Calculated properties

Formula & Case & Theory & Remark & Principal ²⁷Al hyperfine coupling of smallest magnitude [MHz] & Principal ²⁷Al hyperfine coupling of second-largest magnitude [MHz] & Aluminum-27 A-tensor principal value with the largest magnitude [MHz] \\
\hline
aluminium nitride & gold substituting for aluminum (AuAl), charge 0, spin 1, about C1 symmetry, nucleus: Al with 4 N at 1.88 to 1.90 Å, 3.12 Å from the atom with the most spin & HSE06 & the isotropic part lacks core polarization & -6.42 & -7.00 & -7.53 \\
α-aluminum(III) oxide & interstitial nickel atom (Ni$_{i}$), charge -1, spin 1/2, about C1 symmetry, nucleus: Al with 6 O at 1.91 to 2.01 Å and 1 Ni at 2.22 Å, 2.22 Å from the atom with the most spin & HSE06 & this charge is never the stable one; the isotropic part lacks core polarization & 154 & 154 & 175 \\